{"formula": "Y,Si-codoped t-HfO2 (P42/nmc) with 6.25% Y and 3.12% Si on the cation sublattice and 1.56% of O sites vacant for charge compensation", "case": "zero stress, one Hf29Y2SiO63 special quasirandom structure (SQS)", "xc": "DFT (LDA)", "remark": "the same calculation in r2SCAN+rVV10 missed its lab check", "energy relative to the polar Pca21 phase [meV per formula unit]": -9.6}
{"formula": "molybdenum-doped tetragonal ZrO2 (P42/nmc), 12.5% of cation sites occupied by Mo, with compensating vacancies on 6.25% of cation sites", "case": "zero stress, one Zr26Mo4O64 special quasirandom structure (SQS)", "xc": "r2SCAN+rVV10", "remark": "this method missed its lab check; the tetragonal cell is distorted, and is tetragonal only on average", "energy relative to the polar Pca21 phase [meV per formula unit]": -6.5}
{"formula": "P21/c monoclinic HfO2 with 6.25% Al and 6.25% Sc cation-site substitution and 3.12% compensating O-site vacancies", "case": "zero stress, one Hf28Al2Sc2O62 special quasirandom structure (SQS)", "xc": "HSE06 on r2SCAN+rVV10 geometries", "remark": "not checked against measurements", "energy relative to the polar Pca21 phase [meV per formula unit]": -64.3}
{"formula": "non-polar orthorhombic (Pbcn) HfO2 with Zr on 25% of the cation sites, with the dopants filling adjacent cation planes in turn, normal to the polar phase's a axis", "case": "Hf24Zr8O64 cell at its equilibrium lattice parameters", "xc": "r2SCAN+rVV10", "remark": "not checked against measurements", "energy relative to the polar Pca21 phase [meV per formula unit]": 78.0}
{"formula": "tetragonal (P42/nmc) ZrO2 with Bi on 18.8% of the cation sites and compensating vacancies on 4.69% of the O sites", "case": "stress-free, one quasi-random Zr26Bi6O61 cell", "xc": "r2SCAN+rVV10", "remark": "this method missed its lab check; a more distorted form of the stress-free polar phase is lower", "energy relative to the polar Pca21 phase [meV per formula unit]": -22.4}
{"formula": "HfO2:Y,Ti (antipolar Pbca, Y = 6.25% of cations, Ti = 3.12% of cations, compensating V_O = 1.56% of O sites)", "case": "zero stress, one Hf29Y2TiO63 special quasirandom structure (SQS)", "xc": "DFT (LDA)", "remark": "not checked against measurements", "energy relative to the polar Pca21 phase [meV per formula unit]": -14.1}
{"formula": "monoclinic HfO2, space group P21/c, with Al on 12.5% and Nb on 12.5% of cation sites", "case": "zero stress, one Hf24Al4Nb4O64 special quasirandom structure (SQS)", "xc": "HSE06 on r2SCAN+rVV10 geometries", "remark": "not checked against measurements", "energy relative to the polar Pca21 phase [meV per formula unit]": -67.5}
{"formula": "monoclinic (P21/c) ZrO2 where Y occupies 12.5% of the cation sites and F occupies 6.25% of the anion sites", "case": "zero stress, one Zr28Y4O60F4 special quasirandom structure (SQS)", "xc": "DFT-PBEsol", "remark": "not checked against measurements", "energy relative to the polar Pca21 phase [meV per formula unit]": -45.3}
{"formula": "Er-doped m-ZrO2 (P21/c), 6.25 cat% Er, with 1.56% compensating O vacancies", "case": "zero stress, one Zr30Er2O63 special quasirandom structure (SQS)", "xc": "DFT-PBEsol", "remark": "not checked against measurements", "energy relative to the polar Pca21 phase [meV per formula unit]": -44.8}
{"formula": "monoclinic (P21/c) ZrO2 where Ta occupies 12.5% of the cation sites and N occupies 6.25% of the anion sites", "case": "zero stress, one Zr28Ta4O60N4 special quasirandom structure (SQS)", "xc": "DFT (LDA)", "remark": "not checked against measurements", "energy relative to the polar Pca21 phase [meV per formula unit]": -53.0}
{"formula": "antipolar Pbca phase of Hf0.5Zr0.5O2 with 6.25% cation-site Y and 3.12% anion-site F substitution", "case": "zero stress, one Hf15Zr15Y2O62F2 special quasirandom structure (SQS)", "xc": "DFT (LDA)", "remark": "not checked against measurements", "energy relative to the polar Pca21 phase [meV per formula unit]": -13.6}
{"formula": "tetragonal (P42/nmc) Hf0.5Zr0.5O2 with Ca on 3.12% of the cation sites, compensating vacancies on 1.56% of the O sites and uncompensated vacancies on 1.56% of the O sites", "case": "stress-free, one quasi-random Zr16Hf15CaO62 cell", "xc": "DFT (LDA)", "remark": "the same calculation in r2SCAN+rVV10 missed its lab check", "energy relative to the polar Pca21 phase [meV per formula unit]": 17.1}
{"formula": "ZrO2 in the monoclinic P21/c structure, Sn content 6.25% of cation sites, uncompensated oxygen-vacancy content 1.56% of oxygen sites", "case": "zero stress, one Zr30Sn2O63 special quasirandom structure (SQS)", "xc": "HSE06 on r2SCAN+rVV10 geometries", "remark": "not checked against measurements", "energy relative to the polar Pca21 phase [meV per formula unit]": -48.0}
{"formula": "monoclinic (P21/c) Hf0.5Zr0.5O2 with In on 12.5% of the cation sites and Ta on 12.5% of the cation sites", "case": "stress-free, one quasi-random Hf12Zr12In4Ta4O64 cell", "xc": "DFT-r2SCAN", "remark": "not checked against measurements", "energy relative to the polar Pca21 phase [meV per formula unit]": -43.5}
{"formula": "tetragonal (P42/nmc) ZrO2 with Al on 3.12% of the cation sites and Ta on 3.12% of the cation sites", "case": "stress-free, one quasi-random Zr30AlTaO64 cell", "xc": "HSE06 on r2SCAN+rVV10 geometries", "remark": "the same calculation in r2SCAN+rVV10 missed its lab check", "energy relative to the polar Pca21 phase [meV per formula unit]": 16.6}
{"formula": "tetragonal (P42/nmc) ZrO2 with Y on 6.25% of the cation sites, Si on 3.12% of the cation sites and compensating vacancies on 1.56% of the O sites", "case": "stress-free, one quasi-random Zr29Y2SiO63 cell", "xc": "DFT-r2SCAN", "remark": "the same calculation in r2SCAN+rVV10 missed its lab check", "energy relative to the polar Pca21 phase [meV per formula unit]": -27.3}
{"formula": "Pbca ZrO2 doped with 6.25% Sc on the cation sublattice, with 1.56% charge-compensating plus 1.56% uncompensated vacancies on the O sublattice", "case": "zero stress, one Zr30Sc2O62 special quasirandom structure (SQS)", "xc": "HSE06 on r2SCAN+rVV10 geometries", "remark": "not checked against measurements", "energy relative to the polar Pca21 phase [meV per formula unit]": -2.6}
{"formula": "HfO2:Gd,Ce (antipolar Pbca, Gd = 12.5% of cations, Ce = 6.25% of cations, compensating V_O = 3.12% of O sites)", "case": "zero stress, one Hf26Gd4Ce2O62 special quasirandom structure (SQS)", "xc": "HSE06 on r2SCAN+rVV10 geometries", "remark": "not checked against measurements; the polar phase is strongly distorted", "energy relative to the polar Pca21 phase [meV per formula unit]": 0.0}
{"formula": "tetragonal (P42/nmc) Hf0.5Zr0.5O2 with Yb on 12.5% of the cation sites and compensating vacancies on 3.12% of the O sites", "case": "stress-free, one quasi-random Hf14Zr14Yb4O62 cell", "xc": "DFT (LDA)", "remark": "the same calculation in r2SCAN+rVV10 missed its lab check", "energy relative to the polar Pca21 phase [meV per formula unit]": -29.7}
{"formula": "Yb-doped m-HfO2 (P21/c), 12.5 cat% Yb, with 3.12% compensating O vacancies", "case": "zero stress, one Hf28Yb4O62 special quasirandom structure (SQS)", "xc": "r2SCAN+rVV10", "remark": "not checked against measurements", "energy relative to the polar Pca21 phase [meV per formula unit]": -22.5}
{"formula": "Ca-doped m-HfO2 (P21/c), 9.38 cat% Ca, with 4.69% compensating O vacancies", "case": "zero stress, one Hf29Ca3O61 special quasirandom structure (SQS)", "xc": "DFT-r2SCAN", "remark": "not checked against measurements; the polar phase is strongly distorted; a more distorted form of the stress-free polar phase is lower", "energy relative to the polar Pca21 phase [meV per formula unit]": -21.7}
{"formula": "Gd-doped m-ZrO2 (P21/c), 18.8 cat% Gd, with 4.69% compensating O vacancies", "case": "zero stress, one Zr26Gd6O61 special quasirandom structure (SQS)", "xc": "DFT-r2SCAN", "remark": "not checked against measurements; the polar phase is strongly distorted; a more distorted form of the stress-free polar phase is lower", "energy relative to the polar Pca21 phase [meV per formula unit]": -21.4}
{"formula": "Ca,Nb co-doped antipolar orthorhombic Pbca Hf0.5Zr0.5O2 with 6.25% Ca and 12.5% Nb on the cation sites", "case": "zero stress, one Hf13Zr13Nb4Ca2O64 special quasirandom structure (SQS)", "xc": "r2SCAN+rVV10", "remark": "not checked against measurements", "energy relative to the polar Pca21 phase [meV per formula unit]": -15.3}
{"formula": "tetragonal (P42/nmc) Hf0.5Zr0.5O2 with uncompensated vacancies on 3.12% of the O sites", "case": "stress-free, one quasi-random Hf16Zr16O62 cell", "xc": "r2SCAN+rVV10", "remark": "this method missed its lab check", "energy relative to the polar Pca21 phase [meV per formula unit]": 43.5}
{"formula": "tetragonal (P42/nmc) ZrO2 with Y on 6.25% of the cation sites, Ti on 3.12% of the cation sites and compensating vacancies on 1.56% of the O sites", "case": "stress-free, one quasi-random Zr29Y2TiO63 cell", "xc": "r2SCAN+rVV10", "remark": "this method missed its lab check", "energy relative to the polar Pca21 phase [meV per formula unit]": -15.3}
{"formula": "P21/c monoclinic Hf0.5Zr0.5O2 with 6.25% La and 3.12% Si cation-site substitution and 1.56% compensating O-site vacancies", "case": "zero stress, one Zr15Hf14La2SiO63 special quasirandom structure (SQS)", "xc": "r2SCAN+rVV10", "remark": "not checked against measurements", "energy relative to the polar Pca21 phase [meV per formula unit]": -15.9}
{"formula": "antipolar orthorhombic (Pbca) HfO2 with Sc on 12.5% of the cation sites and Ta on 12.5% of the cation sites", "case": "stress-free, one quasi-random Hf24Sc4Ta4O64 cell", "xc": "DFT-PBEsol", "remark": "not checked against measurements", "energy relative to the polar Pca21 phase [meV per formula unit]": -16.1}
{"formula": "Ca-doped tetragonal (P42/nmc) ZrO2 with Ca on 9.38% of cation sites and compensating vacancies on 4.69% of O sites", "case": "zero stress, one Zr29Ca3O61 special quasirandom structure (SQS)", "xc": "HSE06 on r2SCAN+rVV10 geometries", "remark": "the same calculation in r2SCAN+rVV10 missed its lab check; the polar phase is strongly distorted", "energy relative to the polar Pca21 phase [meV per formula unit]": -50.5}
{"formula": "B-doped tetragonal (P42/nmc) ZrO2 with B on 6.25% of cation sites and compensating vacancies on 1.56% of O sites", "case": "zero stress, one Zr30B2O63 special quasirandom structure (SQS)", "xc": "DFT-PBEsol", "remark": "the same calculation in r2SCAN+rVV10 missed its lab check; the tetragonal cell is distorted, and is tetragonal only on average", "energy relative to the polar Pca21 phase [meV per formula unit]": -23.1}
{"formula": "monoclinic ZrO2, space group P21/c, with Y on 6.25% and Ta on 6.25% of cation sites", "case": "zero stress, one Zr28Y2Ta2O64 special quasirandom structure (SQS)", "xc": "DFT-r2SCAN", "remark": "not checked against measurements", "energy relative to the polar Pca21 phase [meV per formula unit]": -44.2}
{"formula": "antipolar orthorhombic (Pbca) HfO2 with In on 12.5% of the cation sites and compensating vacancies on 3.12% of the O sites", "case": "stress-free, one quasi-random Hf28In4O62 cell", "xc": "DFT-PBEsol", "remark": "not checked against measurements", "energy relative to the polar Pca21 phase [meV per formula unit]": -9.6}
{"formula": "ZrO2:Y,Ga (antipolar Pbca, Y = 3.12% of cations, Ga = 3.12% of cations, compensating V_O = 1.56% of O sites)", "case": "zero stress, one Zr30YGaO63 special quasirandom structure (SQS)", "xc": "r2SCAN+rVV10", "remark": "not checked against measurements", "energy relative to the polar Pca21 phase [meV per formula unit]": -11.4}